formula, symmetry, system, theory, remark, pair interaction energy E_int (negative values indicate attraction) [eV]
Cs7KCd4Pb4, Cm, middle pair, DFT (PBEsol), -, -0.007
triclinic Gd2Nb2O7P, P1, small pair separation, HISS, doubtful: it includes the strain energy of another functional's geometry, -3.907